Simulation summary

Within r²SCAN+rVV10, a full inhibitor layer of aniline (bound by aniline + Cl* → C6H6N* + HCl) on Cl/Si(100)-(2×1) at one Cl per dimer atom (surface cell area 1.18 nm², 3.4 molecules nm⁻²) (remark: this layer may not form) is found to have a diameter of the widest opening once the most weakly held molecule is removed of 4.1 Å, a fraction of the surface covered by the molecules' van der Waals spheres of 0.78, a diameter of the widest opening of 2.1 Å and a mean height of the molecules' top atoms above the surface of 4.4 Å.
A full inhibitor layer of (dimethylamino)trimethylsilane (bound by SiMe3(NMe2) + H* → SiC3H9* + C2H7N) on m-ZrO2(-111) hydroxylated with 4.5 bridging OH nm⁻² (surface cell area 1.33 nm², 3.0 molecules nm⁻²) was studied in r²SCAN+rVV10, where its diameter of the widest opening once the most weakly held molecule is removed equals 5.7 Å, its fraction of the surface covered by the molecules' van der Waals spheres equals 0.92, its diameter of the widest opening equals 1.2 Å and its mean height of the molecules' top atoms above the surface equals 3.7 Å.
A full inhibitor layer of diethyl sulfide (bound by Et2S → C2H5S* + C2H5*) on clean W(110) surface (surface cell area 1.48 nm², 2.7 molecules nm⁻²) was studied in r²SCAN+rVV10, where its diameter of the widest opening once the most weakly held molecule is removed equals 3.6 Å, its fraction of the surface covered by the molecules' van der Waals spheres equals 0.91, its diameter of the widest opening equals 0.9 Å and its mean height of the molecules' top atoms above the surface equals 5.3 Å.
A full inhibitor layer of (3-aminopropyl)triethoxysilane (bound by APTES → SiC9H22NO3* + ½ H2) on clean Ru(0001) surface (surface cell area 1.57 nm², 1.3 molecules nm⁻²) was studied in r²SCAN+rVV10, where its diameter of the widest opening once the most weakly held molecule is removed equals 6.9 Å, its fraction of the surface covered by the molecules' van der Waals spheres equals 0.79, its diameter of the widest opening equals 3.0 Å and its mean height of the molecules' top atoms above the surface equals 7.2 Å.
A full inhibitor layer of butanethiol (bound by BuSH → C4H9S* + ½ H2) on clean Mo(110) surface (surface cell area 1.54 nm², 5.9 molecules nm⁻²) was studied in r²SCAN+rVV10, where its diameter of the widest opening once the most weakly held molecule is removed equals 0.5 Å, its fraction of the surface covered by the molecules' van der Waals spheres equals 1, its diameter of the widest opening equals 0.0 Å and its mean height of the molecules' top atoms above the surface equals 7.8 Å.
Within r²SCAN+rVV10, a full inhibitor layer of trimethoxy(phenyl)silane (bound by SiPh(OMe)3 + H* → SiC8H11O2* + CH4O) on amorphous SiO2 surface with an OH density of 4.1 nm⁻² (surface cell area 1.45 nm², 2.1 molecules nm⁻²) (remark: one patch of a glass that a learned potential made; the slab has a lower form; this layer may not form) is found to have a diameter of the widest opening once the most weakly held molecule is removed of 5.1 Å, a fraction of the surface covered by the molecules' van der Waals spheres of 0.90, a diameter of the widest opening of 2.0 Å and a mean height of the molecules' top atoms above the surface of 5.2 Å.
Within r²SCAN+rVV10, a full inhibitor layer of 2,2,6,6-tetramethyl-3,5-heptanedione (enol) (bound by Hthd + OH* → C11H19O2* + H2O) on amorphous Al2O3 surface with an OH density of 7.2 nm⁻² (surface cell area 1.11 nm², 1.8 molecules nm⁻²) (remark: one patch of a glass that a learned potential made; the slab has a lower form) is found to have a diameter of the widest opening once the most weakly held molecule is removed of 5.0 Å, a fraction of the surface covered by the molecules' van der Waals spheres of 0.93, a diameter of the widest opening of 1.2 Å and a mean height of the molecules' top atoms above the surface of 5.3 Å.
Within r²SCAN+rVV10, a full inhibitor layer of butyltrihydroxysilane (bound by Si(nBu)(OH)3 + OH* → SiC4H11O3* + H2O) on amorphous HfO2 surface with an OH density of 6.7 nm⁻² (surface cell area 1.19 nm², 4.2 molecules nm⁻²) (remark: one patch of a glass that a learned potential made; sensitive to the site; some protons have moved) is found to have a diameter of the widest opening once the most weakly held molecule is removed of 1.8 Å, a fraction of the surface covered by the molecules' van der Waals spheres of 0.99, a diameter of the widest opening of 0.8 Å and a mean height of the molecules' top atoms above the surface of 6.1 Å.
Within r²SCAN+rVV10, a full inhibitor layer of methanethiol (bound by MeSH + NH2* → CH3S* + NH3) on a-Si3N4 slab terminated by NH2 (4.3 nm⁻²) and NH (4.3 nm⁻²) (surface cell area 1.16 nm², 3.4 molecules nm⁻²) (remark: one patch of a glass that a learned potential made; the slab has a lower form; this layer may not form) is found to have a diameter of the widest opening once the most weakly held molecule is removed of 5.1 Å, a fraction of the surface covered by the molecules' van der Waals spheres of 0.61, a diameter of the widest opening of 3.7 Å and a mean height of the molecules' top atoms above the surface of 2.1 Å.
Within r²SCAN+rVV10, a full inhibitor layer of 1-hexene (bound by BuCHCH2 → C6H11* + ½ H2) on bare Cu(111) (1.48 nm² cell, 2.7 molecules per nm²) (remark: the full layer is unfavourable at 200 °C and 100 Pa) is found to have a diameter of the widest opening once the most weakly held molecule is removed of 5.1 Å, a fraction of the surface covered by the molecules' van der Waals spheres of 0.89, a diameter of the widest opening of 2.5 Å and a mean height of the molecules' top atoms above the surface of 6.0 Å.
A full inhibitor layer of methoxytrimethylsilane (bound by SiMe3(OMe) → SiC4H11O* + ½ H2) on TiN(100) (clean surface) (surface cell area 1.78 nm², 2.2 molecules nm⁻²) was studied in r²SCAN+rVV10 (remark: its electronic state is in doubt; this layer may not form), where its diameter of the widest opening once the most weakly held molecule is removed equals 6.6 Å, its fraction of the surface covered by the molecules' van der Waals spheres equals 0.83, its diameter of the widest opening equals 2.3 Å and its mean height of the molecules' top atoms above the surface equals 5.3 Å.
Within r²SCAN+rVV10, a full inhibitor layer of pyridine (bound by pyridine + H* → C5H6N*) on amorphous WO3 with 4.1 OH per nm² (a model of tungsten's native oxide) (1.46 nm² cell, 1.4 molecules per nm²) (remark: one more molecule would fit; one patch of a glass that a learned potential made; this layer may not form) is found to have a diameter of the widest opening once the most weakly held molecule is removed of 8.2 Å, a fraction of the surface covered by the molecules' van der Waals spheres of 0.38, a diameter of the widest opening of 6.6 Å and a mean height of the molecules' top atoms above the surface of 3.0 Å.